We ran r2SCAN on BaMgF4 in Cmc21, #36 and found that its E_form is -4.02 eV/atom.
When a random alloy of Re0.5Hf0.5 in P63/mmc is calculated with r2SCAN (remark: The cell didn't keep the structure that is given, since the atoms of one kind of site moved 0.43 Å together, its atoms lie 0.41 Å (rms) from their sites and it was strained by 11%, so its values are those of a distorted form), the E_form is -0.10 eV/atom.
When a random alloy of V0.75Al0.25B2 in P6/mmm is calculated with r2SCAN, the E_form is -0.57 eV/atom.
When a randomly substituted solid solution of CuxAg1−xAlTe2 (x = 0.875) in I-42d, #122 is calculated with r²SCAN+rVV10, the E_form is -0.40 eV/atom.
We ran r2SCAN on Zr8C2N in C2/m and found that its E_form is -0.69 eV/atom.
When a randomly substituted solid solution of TiSc3Co4Ge7 in I4/mmm, #139 is calculated with r2SCAN, the E_form is -0.53 eV/atom.
When pyrochlore Gd2Ru2O7 is calculated with r2SCAN, the E_form is -2.40 eV/atom.
We ran r2SCAN on a randomly substituted solid solution of TixSc1−xRh3 (x = 0.75) in Pm-3m, #221 and found that its E_form is -0.66 eV/atom.
We ran r²SCAN+rVV10 on Ge3F8 in P21/c, #14 and found that its E_form is -2.42 eV/atom.
When a randomly substituted solid solution of TaxNi1−xB (x = 0.733) in Cmcm, #63 is calculated with r2SCAN, the E_form is -0.56 eV/atom.
We ran r2SCAN on Ca2Pd5Cu2In in P4/mbm, #127 and found that its E_form is -0.56 eV/atom.
We ran r²SCAN+rVV10 on a random alloy of In0.933B0.067As in F-43m and found that its E_form is -0.30 eV/atom.
In the lab, As2Te3 (C2/m) shows a formation enthalpy of -9 kcal/mol (298 K). We ran r²SCAN+rVV10 on α-As2Te3 and found that its E_form is -0.01 eV/atom.
We ran r²SCAN+rVV10 on a randomly substituted solid solution of MoxZr1−xS2 (x = 0.65) in R3m, #160 and found that its E_form is -1.12 eV/atom.
When Nb2(PO4)3 in C2/c is calculated with r2SCAN, the E_form is -2.60 eV/atom.
When Ag2TeBr6 in R-3, #148 is calculated with r²SCAN+rVV10, the E_form is -0.41 eV/atom.